DFT results

crystal & symmetry & system & method & formation energy for EF in the middle of the band gap [eV] \\
\hline
Ba2CaB2O6 & C2/m & Ca antisite on the Ba site (Ca(Ba)), in the growth that favours it most & r2SCAN with HSE06 band edges & 0.67 \\